Q: What does MS0 give for orthorhombic Mg<sub>2</sub>Rh<sub>3</sub>In [Cmmm, No. 65]?
A: The formation energy per atom is -0.5 eV atom⁻¹.

Task: estimate the optB88-vdW result for cubic MgTiRhGa [F-43m, No. 216].
Answer: formation energy per atom -0.5 eV atom⁻¹

Task: estimate the LDA result for rhombohedral La<sub>2</sub>CoGa [R3m, No. 160].
Answer: formation energy per atom -0.3 eV atom⁻¹

Task: estimate the HSE06 result for tetragonal YPdZnGe<sub>2</sub> [I-4m2, No. 119].
Answer: formation energy per atom -0.8 eV atom⁻¹

Q: What does r2SCAN give for orthorhombic HfGa<sub>5</sub> [Cmmm, No. 65]?
A: The formation energy per atom is -0.1 eV atom⁻¹.

Q: What does PBEsol give for cubic ZrTaZn<sub>4</sub> [F-43m, No. 216]?
A: The formation energy per atom is -0.2 eV atom⁻¹.

Q: What does HSE06 give for tetragonal LuScAs<sub>2</sub>O<sub>8</sub> [I-4, No. 82]?
A: The formation energy per atom is -2.4 eV atom⁻¹.

Q: What does r2SCAN+SOC give for Nb<sub>2</sub>CuC MAX phase?
A: The formation energy per atom is -0.3 eV atom⁻¹.

Task: estimate the r2SCAN result for WIr2Ni [I4/mmm].
Answer: formation energy per atom -0.2 eV atom⁻¹

Q: What does HSE06 give for Ti2W [I4/mmm]?
A: The formation energy per atom is 0.1 eV atom⁻¹.

Task: estimate the LDA result for MgZn4O5 [R3m] (remark: doubtful: it includes the strain energy of another functional's geometry).
Answer: formation energy per atom -2.0 eV atom⁻¹

Task: estimate the r2SCAN result for Cd3SSe2 [Cmc21].
Answer: formation energy per atom -0.8 eV atom⁻¹